Calculated properties

In3SnSr2 in Cm | r²SCAN | D(EF) with spin-orbit interaction: 0.38 per eV per atom
Cu2I6Np in C2/m | r2SCAN+U+rVV10 | D(EF) with spin-orbit interaction: 0.48 per eV per atom